DFT results

We ran r²SCAN with HSE06 band edges on a Mg-for-La substitution (MgLa) in orthorhombic LaAlO₃ in Cmcm (site 8e at 0.33 0 0) and found that its 300 K emission peak width (FWHM) for capture of a CBM electron by the 0 charge state is 0.71 eV.

We ran hybrid DFT (HSE06) on monoclinic Mg₂Cd₂TeSe₃(30-1) surface in C2 (outermost layer Mg₂Cd₂TeSe₃, subsurface Mg₂Cd₂TeSe₃, from the bulk band edges) and found that its ionization energy is 6.40 eV.

When a Cl-for-O substitution (ClO) in orthorhombic PbUO₄ in Pbcm (site 8e at 0.3 0.09 0.58) is calculated with hybrid DFT (HSE06), the charge-state transition level (0/1+) referenced to the VBM is 1.65 eV and the charge-state transition level (0/1+) under the CBM is 1.49 eV.

We ran DFT (r2SCAN) on the (130) surface of HfZr5N3 in Cmmm (ending in half a plane of N over HfZr2) and found that its direction-averaged surface stress (tensile positive) is 1.8 N/m.

When a vacancy on the Se sublattice (VSe) in monoclinic Cu₂CdGeTeSe₃ in Cm (site 4b at 0.35 0.27 0.22, in the growth that favours it most) is calculated with r²SCAN+rVV10 with HSE06 band edges (remark: further charges may be stable), the formation energy for E_F in the middle of the band gap is 1.71 eV.

When a N-for-S substitution (NS) in P-phase Cu₂MoS₄ (in the growth that favours it most) is calculated with r²SCAN+rVV10 with HSE06 band edges, the formation energy for E_F in the middle of the band gap is 2.82 eV.

We ran r²SCAN+rVV10 on the random-alloy phase of Ge(Se₁₋ₓSₓ)₂ (x = 0.8905) in I-42d and found that its volume per atom is 23.8 Å^3/atom.

We ran r²SCAN+U on the (110) surface of Ni2TiO4 in Fd-3m (ending in half a plane of NiO2 over NiTiO2) and found that its γ_surf is 1.70 J/m2.